Simulation summary

Calculations on Li4RuH6 [R-3c] with r2SCAN+rVV10 yield a formation energy of -0.49 eV atom⁻¹.
Calculations on OsRu2Re3B9 [R3m, #160] with r2SCAN yield a volume of 9.5 Å³/atom.
With r2SCAN, we obtain for SnZr8Ba9O27 [P-31m, #162] a volume of 14.8 Å³/atom.
With ensemble Monte Carlo (on r2SCAN's valleys corrected by HSE06), we obtain for SnIn2HgMg2Ge2P8 [P-4, #81] (bands: hse06, direction: fastest, kelvin: 300, field: 100, length: 50) a peak electron drift velocity of 1.54 10⁷ cm/s, an electric field to reach 90% of the maximum electron drift velocity of 12 kV/cm, an electron drift velocity reduction from E_peak to 2E_peak of 13 %, an electron drift velocity v_d at E = 100 kV/cm of 0.83 10⁷ cm/s, an average carrier energy for electrons under a 100 kV/cm applied field of 0.454 eV and an electron ⟨v⟩ over the first 50 nm travelled at F = 100 kV/cm of 2.79 10⁷ cm/s.